rock-salt PbSe (space group Fm-3m), Ru on Pb's site
functional: HSE06
dNN(Ru–Se) at q = +1: 2.54 Å
Ru off-site displacement, q = +1: 0.05 Å
dNN(Ru–Se) at q = 0: 2.54 Å
Ru off-site displacement, q = 0: 0.05 Å